Computed values

RuCp2/purge/O2/purge/H2/purge sequence for thermal ALD of Ru on Ru(0001), doses: 10 Pa for 2 s then 100 Pa for 10 s then 100 Pa for 10 s, with 5 s purges / a mean-field microkinetic model on r2SCAN+rVV10//rev-vdW-DF2 (worse than guessing on published processes) (remark: this model missed its lab check; the model has no sink for the precursor's carbon, so any that stays limits growth; no growth of Ru, with solid RuO2 favoured; that may be false, as this functional puts deposition too far uphill) / net Ru GPC at 100 °C: 0.00 atoms/nm²